Simulation summary

monoclinic KGaSe2(001) surface [C2/c, monoclinic], t_film = 10.7 Å by DFT (r2SCAN) → surface energy 0.34 J/m²
Mg4IrCu2 [R-3m], (0001) surface, 14.1 Å film by DFT (PBEsol) → work function 3.40 eV
monoclinic MgV2O6 [C2/m, monoclinic] by mBEEF → hole mass (harmonic mean over directions) 3.392 m_e
trigonal W2SeTe3 [P-3m1, trigonal], neutral W_Te (site 1 of 3), simulation box of 48 atoms by rVV10 → calculated gap between filled and empty levels 0.000 eV
orthorhombic Cs2RbI3(100) surface [Immm, orthorhombic], t_film = 10.6 Å by HSE12s (remark: doubtful: it includes the strain energy of another functional's geometry) → surface energy 0.15 J/m²
orthorhombic CrF5 [Pbcm, orthorhombic] by hybrid DFT (HSE06) (remark: doubtful) → calculated widest gap near the Fermi level 2.948 eV
tetragonal YZnNiGe2 [I-4m2, tetragonal], Zr_Y, sublattice concentration 1/5 by MACE-MPA-0 (machine-learned potential) → substitution energy 1.13 eV
monoclinic Mn2Al3Si2 [Cm, monoclinic], neutral Si_i, simulation box of 35 atoms by DFT (r2SCAN) (remark: doubtful: a label or description may not fit the structure that was computed) → largest shift of a host atom 2.671 Å
K2CuNbSe4 [Fddd], (010) surface, 16.7 Å film by hybrid DFT (HSE06) → electron affinity 3.27 eV
orthorhombic BaMgSnAs2(100) surface [Cmc21, orthorhombic], t_film = 4.5 Å by PET-OMat-S (machine-learned potential) → surface energy 0.39 J/m²
tetragonal Mg2SnSiP4(100) surface [I-4, tetragonal], t_film = 11.6 Å by hybrid DFT (HSE06) → ionization energy 5.35 eV
tetragonal RuRh4Al5 [P4/mmm, tetragonal], Ag_Ru, sublattice concentration 1/4 by DFT (PBEsol) → density of states within about 0.4 eV of the Fermi level 0.265 states/eV per atom